Calculated properties

[DFT-r2SCAN] SmAsO4 (space group I41/amd): G = 52 GPa, modulus of elasticity = 138 GPa
[DFT-r2SCAN] Pt3Te2 (space group R32): average volume per atom = 21.3 Å³ per atom